Formula, System, Method, Remark, Result
the reaction Ta(NH3)I* → TaI* + NH3* on N-terminated ε-TaN(10-11), -, r2SCAN+rVV10//rev-vdW-DF2, this method puts whole depositions too far uphill, ΔE_r (each adsorbed species calculated separately) -0.32 eV
Te diffusion in the Σ9 symmetric tilt grain boundary of fcc Ag with (221) boundary plane and [1-10] tilt axis, -, GGA-PBEsol, the same calculation in r2SCAN missed its lab check; may depend on the cell's width, activation energy in the easiest direction minus the bulk value -0.78 eV; activation energy of the triple product sδD_gb minus that of bulk diffusion (easiest direction) -1.13 eV
unimolecular decomposition of CoOBr2(g) to CoBr2(g) and O(g), -, r2SCAN-D4//ωB97X-D3(BJ), not checked against measurements, BDE(0 K) 2.97 eV
vacuum-separated Hf0.5Zr0.5O2 (011) slab containing 8 cation planes and constructed from the non-centrosymmetric orthorhombic structure (space group Pca2_1), "1 × (H⁺ attached to the negative side, F⁻ to the positive side) per 37 Å² cell, Hf and Zr occupying alternate planes, polar along c", r2SCAN on r2SCAN+rVV10 geometries, not checked against measurements, "γ_surf (mean of both faces, relative to the crystal and free HF at 0 K) 1.04 J/m^2; relative energy (references: bulk monoclinic P21/c and free HF, 0 K) 359.7 meV per cation; bulk energy of the parent phase with respect to monoclinic P21/c bulk 54.6 meV per cation"
monoclinic HfO2 (P21/c) alloyed with Si at 3.12% of the metal sites, "zero pressure, one Hf31SiO64 SQS", GGA-PBEsol, not checked against measurements, pseudocubic short-axis length 5.084 Å; b_pc (a_pc ≤ b_pc ≤ c_pc) 5.148 Å; largest pseudocubic lattice parameter 5.286 Å
reduced-density amorphous InGaZnO4 (ρ = 5.24 g cm⁻³), "Zn atom (neighbours O at 1.88, 1.92, 2.03 and 2.16 Å; nearest metal In at 3.09 Å; 3.86 Å from the defect) at an O vacancy (charge +2; the missing O was bonded to 3 In and 1 Zn; nearest metals In at 2.4 Å, In at 2.6 Å, Zn at 2.8 Å, In at 3.2 Å and Zn at 3.3 Å)", r²SCAN, "such values missed their lab check; a learned potential made the glass; includes a lasting rearrangement of the glass; the sign means little, as η is near 1", ⁶⁷Zn C_Q 30.0 MHz; electric-field-gradient (EFG) asymmetry η 0.98
Sn-doped stepped Rh(211) (one dopant atom on the Rh site 4.5 Å below the surface), -, RPBE on rescaled rev-vdW-DF2 geometries, the same calculation in rev-vdW-DF2 missed its lab check on pure metals, substitution energy referenced to solid α-Sn and solid Rh -0.35 eV
the gas-phase dissociative ionization e⁻ + Fe(dmbd)(CO)2 → Fe(CO)2⁺ + dmbd + 2 e⁻, "dmbd: 2,3-dimethylbutadiene", ωB97M-V//ωB97X-D3(BJ), not checked against measurements; a ground state's spin is unsure, 0 K thermochemical threshold energy 8.24 eV
gas-phase dissociative ionization e⁻ + ZrCl4(NMe3) → ZrCl4 + NMe3⁺ + 2 e⁻, -, PBE0-D3(BJ)//ωB97X-D3(BJ), not checked against measurements, 0 K thermochemical threshold energy 8.55 eV
the gas-phase dissociative electron attachment e⁻ + CrO2F2 → CrOF2⁻ + O, -, PBE0-D3(BJ)//ωB97X-D3(BJ), not checked against measurements; the double hybrid and the other functionals disagree, 0 K thermochemical threshold energy 1.24 eV
gas-phase dissociative electron attachment e⁻ + ZrCl3(NMe2) → ZrCl2(NMe2) + Cl⁻, -, r2SCAN-D4//ωB97X-D3(BJ), not checked against measurements, 0 K thermochemical threshold energy 1.45 eV
amorphous In2O3, "O atom (bonded to 4 In; 3.66 Å from the defect) at an O vacancy holding two H (charge 0; as two H on metals; the missing O was bonded to 4 In; nearest metals In at 2.1 Å, In at 2.4 Å, In at 2.7 Å, In at 2.8 Å and In at 3.5 Å)", LAK on r2SCAN geometries, such values missed their lab check; a learned potential made the glass; includes a lasting rearrangement of the glass, ¹⁷O quadrupole coupling constant (C_Q) -3.06 MHz